With DD-RSH-CAM, we obtain for calcium metasilicate-walstromite a calculated excess of the least direct gap over the band gap by DD-RSH-CAM of 0.00 eV.

With DD-RSH-CAM with spin-orbit coupling, we obtain for Mg3ZnTe4 [I-42m] a calculated excess of the least direct gap over the band gap by DD-RSH-CAM of 0.00 eV.

With DD-RSH-CAM, we obtain for hexagonal Li2O2 [P63/mmc] a calculated excess of the least direct gap over the band gap by DD-RSH-CAM of 0.00 eV.

With DD-RSH-CAM with spin-orbit coupling, we obtain for antifluorite dicalcium germanide a calculated excess of the least direct gap over the band gap by DD-RSH-CAM of 0.03 eV.

Calculations on scandium oxide [R-3c] with DD-RSH-CAM yield a calculated excess of the least direct gap over the band gap by DD-RSH-CAM of 0.17 eV.

Calculations on InAl2F9 [P321] with DD-RSH-CAM with spin-orbit coupling yield a calculated excess of the least direct gap over the band gap by DD-RSH-CAM of 0.10 eV.

With DD-RSH-CAM with spin-orbit coupling, we obtain for KCuZrSe3 [Cmcm] a calculated excess of the least direct gap over the band gap by DD-RSH-CAM of 0.02 eV.

Calculations on HgCdBe2S4 [I-42m] with DD-RSH-CAM with spin-orbit coupling yield a calculated excess of the least direct gap over the band gap by DD-RSH-CAM of 0.00 eV.

Calculations on Ca4ZnO5 [R-3m] with DD-RSH-CAM with spin-orbit coupling yield a calculated excess of the least direct gap over the band gap by DD-RSH-CAM of 0.02 eV.

Calculations on orthorhombic barium digermanide with DD-RSH-CAM with spin-orbit coupling yield a calculated excess of the least direct gap over the band gap by DD-RSH-CAM of 0.12 eV.

With DD-RSH-CAM with spin-orbit coupling, we obtain for pyrochlore La2Hf2O7 [Fd-3m] a calculated excess of the least direct gap over the band gap by DD-RSH-CAM of 0.00 eV.

With DD-RSH-CAM with spin-orbit coupling, we obtain for inverse spinel zinc orthostannate [Imma] a calculated excess of the least direct gap over the band gap by DD-RSH-CAM of 0.00 eV.

With DD-RSH-CAM with spin-orbit coupling, we obtain for BaTiTeO6 [P312] a calculated excess of the least direct gap over the band gap by DD-RSH-CAM of 0.00 eV.

Calculations on CaGe2O5 [Pbam] with DD-RSH-CAM with spin-orbit coupling yield a calculated excess of the least direct gap over the band gap by DD-RSH-CAM of 0.02 eV.

With DD-RSH-CAM with spin-orbit coupling, we obtain for Mg2ZnSe2S [Cc] a calculated excess of the least direct gap over the band gap by DD-RSH-CAM of 0.00 eV.

Calculations on Ti2SnO6 [P42/mnm] with DD-RSH-CAM with spin-orbit coupling yield a calculated excess of the least direct gap over the band gap by DD-RSH-CAM of 0.00 eV.